the reaction Ni(acac)2* → Ni(acac)* + acac* on Ni/Si-terminated NiSi(111) precovered with 1.3 acac per nm², 1.54 nm² cell, acac: acetylacetonate; rev-vdW-DF2 (remark: this method missed its lab check on clean surfaces' barriers; the saddle has no imaginary mode on a rigid slab; it binds differently on the clean surface; DFT didn't follow the whole path; the clean surface's value is doubtful); energy of the transition state less that on the clean surface, both relative to the gas 0.87 eV
free-standing (100) slab of polar orthorhombic (Pca21) Hf₀.₅Zr₀.₅O₂ with 6 cation layers, polar axis: c, ordering: alternate Hf/Zr planes, surface substitution: O → NH, count on each face: 1 per 26 Å² cell; HSE06 on r2SCAN+rVV10 geometries (remark: not checked against measurements); surface energy (mean of both faces, relative to the crystal and free NH3 and H2O at 0 K) 2.09 J/m2; energy relative to the bulk monoclinic (P21/c) phase and free NH3 and H2O at 0 K 621.3 meV per cation; energy of the crystal that it was cut from relative to the bulk monoclinic (P21/c) phase 66.5 meV per cation; energy change from the bare film (per O replaced by NH, taking up NH3 and giving off H2O, negative if favorable) 1.023 eV
single gas-phase pair of neutral P and Pt atoms, most stable electronic state found, E = 0 for the dissociated atoms; scalar-relativistic r2SCAN (remark: not checked against measurements); interaction energy (0.6 Å apart) 914.0 eV; interaction energy (0.7 Å apart) 541.0 eV; interaction energy (0.8 Å apart) 330.6 eV; interaction energy (0.9 Å apart) 202.6 eV
gas-phase dissociative electron attachment e⁻ + BCl(NMe3) → BCl⁻ + NMe3; PBE0-D3(BJ)//ωB97X-D3(BJ) (remark: not checked against measurements); thermochemical threshold energy at 0 K 0.51 eV
hydroxylated monoclinic HfO₂(-111) surface (2.3 terminal OH/nm², 2.3 bridging OH/nm²), Si atom (bonded to 3 O and C, and to O of the surface) of intact adsorbed (3-aminopropyl)triethoxysilane, adsorbed at an areal density of 0.76/nm²; PBEsol ΔSCF on r2SCAN+rVV10 geometries (remark: not checked against measurements; partly dissociated, with a bond stretched by over 18%; a bond of the surface opens); core-level Si 2p3/2 binding-energy shift (relative to Si bonded to 3 O and C in gaseous APTES) -0.21 eV
Hf(OiPr)4 adsorbed on amorphous Al2O3 with 7.2 OH per nm², coverage 0.45 per nm², intact; r2SCAN+rVV10 (remark: one small patch, and a learned potential made the glass; the surface is metastable, as it has a lower form); net Bader charge on the adsorbate -0.08 e; vacuum level shift on adsorption -0.22 eV
reaction Ru(PhEt)(chd)* → Ru(cyclo[CH2CHCHCHCHCH])(PhEt)* + H* on Ru(0001) precovered with 1.3 PhEt per nm², 1.59 nm² cell, PhEt: ethylbenzene, chd: 1,3-cyclohexadiene; harmonic transition-state theory on rev-vdW-DF2 (remark: this method missed its lab check on clean surfaces' barriers; may be too fast, as any rise to the separated fragments isn't counted); log10 of the forward rate constant in s⁻¹ (200 °C) 6.3; log10 of the forward rate constant in s⁻¹ (300 °C) 7.5; log10 of the forward rate constant in s⁻¹ (400 °C) 8.3
amorphous phase of In-Ga-Zn-O with 3:1:2 cation stoichiometry, H atom (of a hydroxyl; nearest O at 0.981 and 1.80 Å; its O has In at 2.12 Å (which has 5 O), In at 2.14 Å (5 O)) at interstitial H (charge +1; as a hydroxyl; nearest metals In at 2.6 Å, In at 2.7 Å, In at 2.7 Å, Zn at 2.9 Å and Ga at 3.0 Å); DFT (r2SCAN) (remark: such values missed their lab check, which had only other elements; a learned potential made the glass; the structure isn't a minimum in HSE06); quadrupole coupling C_Q of ²H 0.241 MHz; field-gradient asymmetry η 0.08
single gas-phase pair of neutral Ag and Sb atoms, spin-polarized (unrestricted), lowest state found; scalar-relativistic Hartree-Fock (remark: unlike r2SCAN's); net number of unpaired spins (0.5 Å apart) 2; net number of unpaired spins (0.7 Å apart) 2
ZB InP, point defect V_In, spin-polarized, total moment 1 μB at charge state -2 and 0 μB at charge state -3; HISS (remark: from an extrapolated curve; such barriers missed their lab check, and real ones can be far lower); classical capture barrier from the configuration-coordinate curves (hole capture at charge -3) 0.76 eV
CH₃NH₂ on the Al-terminated (110) surface of Al₃Ta; rev-vdW-DF2 (remark: this method missed its lab check); adsorption energy (negative if bound) -1.09 eV; formation energy (against CH4(g), NH3(g) and H2(g)) -0.05 eV
rutile TiO₂ supercell (8 formula units) containing 1 interstitial H plus 1 Al substituting for Ti, single-domain (110) film at 0 K, biaxial strain of +2%, lowest-energy atomic arrangement found, space group P1, ideal rutile basis with a ≤ b, constant-strain values; DFT (PBEsol) (remark: the same calculation in r2SCAN+rVV10 missed its lab check; the cell is polar, so this may be a frozen ferroelectric's response; undoped rutile TiO2 comes out much too soft); lowest principal static permittivity 70.6; middle principal static permittivity 104; highest principal static permittivity 232
benzene adsorbed on β-Si3N4(0001) with 6.0 F and 6.0 NH per nm², coverage 0.67 × 10¹⁴ cm⁻², molecular state; HSE06-D3//r2SCAN+rVV10 (remark: not checked against measurements); adsorption energy (negative if bound) -0.47 eV
amorphous phase of In-Ga-Zn-O with 1:1:2 cation stoichiometry, In atom (neighbours O at 2.05, 2.05, 2.13, 2.30 and 2.61 Å; nearest metal Zn at 3.15 Å; 6.39 Å from the defect) at an O vacancy holding one H (charge 0; as H on metal; the missing O was bonded to 1 Ga and 2 Zn; nearest metals Ga at 1.8 Å, Zn at 2.1 Å, Zn at 2.7 Å, Zn at 2.8 Å and Zn at 3.7 Å); LAK on r2SCAN geometries (remark: a learned potential made the glass; it may ionize in a larger cell; this form is never the stable one in HSE06); net s spin on the atom (in its PAW sphere) 0.002 electrons; net p spin on the atom (in its PAW sphere) 0.000 electrons; net d spin on the atom (in its PAW sphere) 0.000 electrons
polar o-ZrO₂ co-doped with cation-site Sc (6.25%) and anion-site F (3.12%), stress-free, one Zr₃₀Sc₂O₆₂F₂ SQS, homogeneous ferroelectric reversal, oxygen shifting across the cation planes via the Pbcm phase; DFT (PBEsol) (remark: not checked against measurements); switching barrier 127.8 meV per formula unit; energy of the reversed state relative to the start, with the dopants left in place 0.0 meV per formula unit; spontaneous polarization (half the charge switched along c) 64.6 μC/cm²
gas-phase dissociative electron attachment e⁻ + AlCl3(SMe2) → AlCl2(SMe2)⁻ (as loosely held pieces) + Cl; r2SCAN-D4//ωB97X-D3(BJ) (remark: not checked against measurements); thermochemical threshold energy at 0 K 3.75 eV